First-principles data

Q: What does SevenNet-l3i5 (machine-learned potential) give for a neutral Sr vacancy in SrIn5 (P6/mmm) (36-atom cell, Sr-rich) (remark: doubtful)?
A: The formation energy is 1.8 eV.

Q: What does HSE12s give for Cs2RbI3(1 0 0) (Immm, orthorhombic) (thickness t = 5.3 Å)?
A: The theoretical electronic band gap is 4.6 eV.

Task: estimate the PET-OMat-S (machine-learned potential) result for RbLiTeCl6 (P312, trigonal).
Answer: G_Hill 5.23 GPa, modulus of elasticity (Hill average) 13.70 GPa, C11 22.62 GPa, C12 9.90 GPa, C13 7.87 GPa and C33 14.54 GPa

Q: What does DFT-r2SCAN give for the (100) surface of Mn2PAs (Pmn21) (9.7 Å film)?
A: The magnetic moment per atom is 1.2 μB/atom.

Task: estimate the DFT-r2SCAN result for the (11-20) surface of Ta3W3Mo (R3m) (6.8 Å film).
Answer: density of states within about 0.2 eV of the Fermi energy 0.851 states/eV per atom

Q: What does DFT-r2SCAN give for Zr4Pt2Pd2AlGa3 (Imm2, orthorhombic)?
A: The density is 9.709 g/cc, the mean nearest-neighbor separation is 2.698 Å, the lattice parameter a is 4.476 Å, the b is 11.86 Å, the c is 7.757 Å and the average nearest-neighbor distance around Ga (CN = 11) is 2.871 Å.

Task: estimate the DFT-PBEsol result for La3Au8In3 (C2/m, monoclinic).
Answer: density of states within about 0.4 eV of the Fermi energy 0.522 states/eV per atom

Task: estimate the DFT-r2SCAN result for Fe_Ag in phi-AgIn2 (1 out of 8).
Answer: density of states within about 0.4 eV of the Fermi energy 0.403 states/eV per atom, electron spin polarization in an energy window around EF -9.85 %, total spin moment ms of the cell 2.751 μ_B and highest spin magnetic moment among all atomic sites 2.917 μ_B